First-principles data

r2SCAN shifted to the HSE06 gap predicts that Li3ReO4 (space group P2/c) has a refractive index at long wavelengths of 2.76, an electronic permittivity of 7.62, a refractive index at 589 nm of 3.41, a birefringence at long wavelengths of 1.112, a birefringence at 589 nm of 2.229 and an onset of direct absorption at 1 per μm of 1.31 eV.

r2SCAN shifted to the HSE06 gap predicts that CaIn2F6 (space group C2/c) has a refractive index at long wavelengths of 1.73, an electronic permittivity of 3.00, a refractive index at 589 nm of 1.78, a birefringence at long wavelengths of 0.173, a birefringence at 589 nm of 0.230 and a Abbe number of 19.

r2SCAN+rVV10 shifted to the HSE06 gap gives K2Sc2HfSe6 (space group C2/m) a refractive index at long wavelengths of 2.46, an electronic permittivity of 6.05, a refractive index at 589 nm of 2.71, a birefringence at long wavelengths of 0.266, a birefringence at 589 nm of 0.428 and an onset of direct absorption at 1 per μm of 2.83 eV.

r2SCAN shifted to the HSE06 gap gives CsBe2GaF8 (space group R-3m) a refractive index at long wavelengths of 1.37, an electronic permittivity of 1.87, a refractive index at 589 nm of 1.37, a birefringence at long wavelengths of 0.003, a birefringence at 589 nm of 0.003 and a Abbe number of 110.

r2SCAN shifted to the HSE06 gap gives Eu3SbO7 (space group Cmcm) a refractive index at long wavelengths of 2.02, an electronic permittivity of 4.07, a refractive index at 589 nm of 2.10, a birefringence at long wavelengths of 0.054, a birefringence at 589 nm of 0.068 and a Abbe number of 13.

r2SCAN+rVV10 shifted to the HSE06 gap gives CsRb4P4 (space group C2/m) a refractive index at long wavelengths of 2.72, an electronic permittivity of 7.40, a refractive index at 589 nm of 2.19, a birefringence at long wavelengths of 0.773, a birefringence at 589 nm of 0.350 and an onset of direct absorption at 1 per μm of 0.91 eV.

r2SCAN+rVV10 shifted to the HSE06 gap gives C12H14N2O2 (space group P-1) a refractive index at long wavelengths of 1.87, an electronic permittivity of 3.50, a refractive index at 589 nm of 1.98, a birefringence at long wavelengths of 0.610, a birefringence at 589 nm of 0.810 and an onset of direct absorption at 1 per μm of 2.92 eV.

r2SCAN shifted to the HSE06 gap gives MnS (space group Amm2) a refractive index at long wavelengths of 2.44, an electronic permittivity of 5.95, a refractive index at 589 nm of 2.62, a birefringence at long wavelengths of 0.105, a birefringence at 589 nm of 0.135 and an onset of direct absorption at 1 per μm of 2.87 eV. As measured, MnS (alabandite, Fm-3m) has a refractive index of 2.7 (at 671 nm). As measured, MnS (α, Fm-3m) has an electronic permittivity of 6.2.